Computed values

V2Pd4Pt3 [C2/m, no. 12]
functional: r2SCAN
net magnetization: 0.00 μB/atom

TiCoRuZn [P4mm, no. 99]
functional: r2SCAN
net magnetization: 0.00 μB/atom

AgRu(SO4)2 [C2/m]
functional: r2SCAN
net magnetization: 0.00 μB/atom

LuNi5Sn [Pnma, no. 62]
functional: r2SCAN
net magnetization: 0.16 μB/atom

GdFeCoSi2 [I-4m2, no. 119]
functional: r2SCAN
net magnetization: 1.39 μB/atom

CoSnO3 [R-3]
functional: r2SCAN+U
net magnetization: 0.00 μB/atom

VHI4 [C2/c, no. 15]
functional: r2SCAN+U+rVV10
net magnetization: 0.33 μB/atom

Pa(BH4)3 [Fm-3c, no. 226]
functional: r2SCAN
net magnetization: 0.12 μB/atom